compound; symmetry; system; method; remark; work function φ [eV]; expt.
In1 N6 Sc5; C2/m, monoclinic; (100) facet, 4.8 Å film; DFT (PBEsol); -; 3.53; -
Co1 H6 V1 Zr2; Amm2, orthorhombic; (010) facet, 3.6 Å film; r2SCAN meta-GGA; doubtful; 3.29; -
Mo4 S3 Te5; -; two-dimensional (2D) nanosheet; DFT (PBE); doubtful; 4.98; -
CuO; P42/mmc; (101) surface, 10.3 Å film; r2SCAN meta-GGA; -; 5.57; CuO (C2/c): work function 5.34 eV (photoemission)
Li4NiPdAs4; C2/m; (100) surface, 6.3 Å film; DFT (PBEsol); -; 3.32; -
CrSb2; Pnnm; (010) surface, 6.9 Å film; DFT (PBE); not the ground state; 4.67; -
Al3 As4 Ga1; P-3m1, trigonal; (11-20) facet, 9.3 Å film; DFT (PBE); -; 5.10; -
Zr2NbN3; P-3m1; (10-10) surface, 5.5 Å film; DFT (PBE); -; 3.17; -